DFT results

| Crystal | Space group | Case | Theory | Remark | Result |
|---|---|---|---|---|---|
| a single Co adatom on Mo(110) under 3% of biaxial tension | - | - | transition-state theory on PBEsol with r²SCAN+rVV10's prefactor | not checked against measurements; functionals disagree on its spin | per-path rate constant for hopping in the lowest-barrier direction at 25 °C 5700 s⁻¹; per-path rate constant for hopping in the lowest-barrier direction at 100 °C 320000 s⁻¹; per-path rate constant for hopping in the lowest-barrier direction at 250 °C 3.1e+07 s⁻¹; per-path rate constant for hopping in the lowest-barrier direction at 400 °C 3.9e+08 s⁻¹ |
| monoclinic (P21/c) ZrO2 where Sc occupies 12.5% of the cation sites and F occupies 6.25% of the anion sites | - | fully relaxed, single Zr28Sc4O60F4 SQS | r²SCAN+rVV10 | not checked against measurements | Hill-averaged bulk modulus 190 GPa; G_VRH 89 GPa |
| amorphous Si44O66 (SiOₓ, x = 1.5) | - | one H2O molecule, TS geometry at one supercell's bottleneck, ringed by 10 Si and 9 O atoms and centred 2.52 Å from the nearest atom of the empty host, with a closest H–O contact of 1.76 Å | r²SCAN+rVV10 | the glass is a bond-switching model | harmonic vibrational frequency of the guest's highest mode with the glass atoms frozen 3800 cm-1; 2nd highest harmonic eigenfrequency of the guest with the glass immobilised 3700 cm-1; 3rd highest harmonic vibrational wavenumber of the guest in the rigid glass 1620 cm-1; harmonic vibrational frequency of the guest's 4th highest mode with the glass atoms frozen 530 cm-1; harmonic vibrational frequency of the guest's 5th highest mode with the glass atoms frozen 420 cm-1; harmonic vibrational frequency of the guest's 6th highest mode with the glass atoms frozen 320 cm-1 |
| amorphous Ga-Zn oxide (Ga:Zn = 1:1) | - | O atom (bonded to 1 Ga and 2 Zn; 3.19 Å from the defect) at interstitial H (charge +1; as a hydroxyl; nearest metals Zn at 2.4 Å, Zn at 2.4 Å, Zn at 2.5 Å, Ga at 2.6 Å and Ga at 2.7 Å) | LAK on r²SCAN geometries | such values missed their lab check; a learned potential made the glass; includes a lasting rearrangement of the glass | C_Q (e²qQ/h) of ¹⁷O 5.32 MHz |
| P21/c HfO2 co-doped with 12.5% Al and 6.25% Ce on the cation sublattice, charge-compensated by vacancies on 3.12% of O sites | - | fully relaxed, single Hf26Al4Ce2O62 SQS | r²SCAN+rVV10 | not checked against measurements | ε_∞ (mean) 4.55 |
| reaction Ir(acac)3* + H* → Ir(acac)2* + Hacac* on Ir(111) | - | Hacac: acetylacetone (enol), acac: acetylacetonate | rev-vdW-DF2 | this method missed its lab check; the barrier may be far too high, as the path may not begin at the reactant's lowest pose; only an estimate, as no saddle converged | activation energy relative to the separately adsorbed reactants 1.44 eV |
| Al dopant on the Hf site at the 180° (010) domain wall in orthorhombic Pca2_1 Hf0.5Zr0.5O2 | - | with the tetragonal pattern kept and the polar layers in register, cations ordered in planes that alternate along c, at -2% biaxial strain across the polar axis, charge -1, defect at (0, 0, 0) of the non-polar parent's cell, one defect per 53 Å² of wall, wall moving with oxygen staying in its cation tetrahedron | HSE06 on r²SCAN+rVV10 geometries | not checked against measurements; the periodic cell distorts the wall's potential step; a lower state, in which the wall leaves or distant rows reverse, isn't counted; corrected for a drift in the clean cell's energy; uncorrected for its images' field, which can attract the wall | energy barrier for the DW to step through the point defect, easy direction of motion 0.116 eV; migration barrier for the domain-wall step through the defect, harder direction 0.316 eV |
| β-Si3N4 | P63/m | Cd on Si's site, net spin 1 μB at charge -1 and 0 μB at charge -2 | DD-r²SCAN | such barriers missed their lab check, and real ones can be far lower | Marcus barrier for hole capture in charge state -2 0.37 eV |